Computed values

an isolated pair of neutral Be and Hg atoms, lowest electronic state found, spin-unrestricted
functional: scalar-relativistic ωB97M-V
remark: unlike r2SCAN's
number of unpaired electrons (n_α − n_β) at r = 0.9 Å: 0.00
number of unpaired electrons (n_α − n_β) at r = 1 Å: 0.00
number of unpaired electrons (n_α − n_β) at r = 1.1 Å: 0.00
number of unpaired electrons (n_α − n_β) at r = 1.2 Å: 0.00
number of unpaired electrons (n_α − n_β) at r = 1.3 Å: 0.00
number of unpaired electrons (n_α − n_β) at r = 1.4 Å: 0.00

a Ga dangling bond (backed by two As and one O) near the interface of Al2O3 on cation-terminated In0.5Ga0.5As(001), 0.5 Å into the In0.5Ga0.5As from interface 2, the lower cation-terminated (001) face of In0.5Ga0.5As against Al2O3, total charge 0, reaction: Ga• + NH3 → Ga-NH2 + H
functional: HSE
remark: one path at one site in one model; the dangling bond's spin starts on another atom; the released atom ends up bonded, not free; not checked against measurements
E_IS − E(DB⁰) − E(NH3, gas): -0.70 eV

amorphous In-Ga-Zn oxide (In:Ga:Zn = 3:1:1), Zn atom (neighbours O at 1.87, 1.94, 1.96 and 2.37 Å; nearest metal Zn at 2.79 Å; 2.82 Å from the defect) at interstitial H (charge +1; as a hydroxyl; nearest metals Zn at 2.4 Å, Zn at 2.4 Å, In at 2.6 Å, Zn at 2.8 Å and Zn at 2.9 Å)
functional: LAK on r²SCAN geometries
remark: such values missed their lab check; a learned potential made the glass
nuclear quadrupole coupling constant C_Q of ⁶⁷Zn: 42.9 MHz
quadrupole asymmetry parameter η: 0.36

Ta(NMe2)5 adsorbed on θ-TaN(0001), with a full layer of NH in the places of the next N, intact molecule, surface coverage 1.12 nm^-2
functional: vdW-DF2
remark: not checked against measurements; an idealized termination
adsorption energy E_ads (negative = exothermic): -0.93 eV

wurtzite ZnO with 2.08% uncompensated vacancies on the oxygen sublattice, fully relaxed Zn48O47 supercell
functional: r²SCAN+rVV10
remark: this method missed its lab check
ε_∞ perpendicular to c: 4.41
electronic contribution-only relative permittivity ε_∞,33, 3 ∥ c: 4.49

GaSb (space group No. 216), APB on (110), p = 10×10²⁰ cm⁻³
functional: PBEsol on r²SCAN geometries
remark: not checked against measurements
fault energy per unit area: 149 mJ/m²

bare Ta(110) with adsorbed AlMe2Cl, intact molecule, surface coverage 0.81 nm^-2
functional: r²SCAN+rVV10
remark: this method missed its lab check; at best metastable, as a reacted form is lower in r2SCAN+rVV10
energy of adsorption from one-half of an isolated [(CH3)2AlCl]2 molecule: -1.66 eV

solution-phase reaction SiH(OH)(CH3)(SiH3) + HF → SiF(OH)(CH3)(SiH3) + H2 (solvent: water), 1 molar in pure water, molecules treated as undissociated, explicit solvent omitted
functional: r²SCAN-D4/SMD//B3LYP-D4
remark: checked against only a few measurements; the continuum hydrates HF too weakly
reaction free energy at 25 °C: -128.1 kJ/mol

hydroxylated α-Al2O3(0001), with 5.1 terminal OH and 5.1 bridging OH per nm², reaction O-H* + SiMe3(NMe2) → O-SiMe3* + HNMe2 (first ligand exchange), 1.37 nm² slab cell
functional: r²SCAN+rVV10
r(Si-O), bond formed, in the product geometry: 1.63 angstrom

β-Si3N4 (space group P63/m), Pd on Si's site, net spin 2 μB at charge -2 and 1 μB at charge -3
functional: HISS
remark: from an extrapolated curve; such barriers missed their lab check, and real ones can be far lower
classical thermal barrier for electron capture from the 1D configuration-coordinate model, starting charge state -2: 0.98 eV

O-site-doped ZnO (P63mc, [I]/([I]+[O]) = 6.25%, N_I = 2.6×10²¹ cm⁻³), periodically doped with neutral impurities, r2SCAN cell parameters from before doping, excluding SOC
functional: r²SCAN
remark: the same calculation in HSE06 missed its lab check; the Fermi level is uncertain
E_F relative to the VB edge: 2.727 eV
increase in the optical gap ΔE_g,opt: 1.724 eV

CH3CH2CH3* ⟶ CH3CH2CH2* + H* at the Al-terminated (110) facet of γ-phase TiAl
functional: harmonic transition-state theory on optB88-vdW//rev-vdW-DF2
remark: the same calculation in rev-vdW-DF2 missed its lab check on barriers
log₁₀ of the forward rate constant k_f (s⁻¹) at 200 °C: -3.0
log₁₀ of the forward rate constant k_f (s⁻¹) at 300 °C: -0.4
log₁₀ of the forward rate constant k_f (s⁻¹) at 400 °C: 1.4
common logarithm of the reaction probability per molecule striking the surface from the gas at 300 °C: -12.8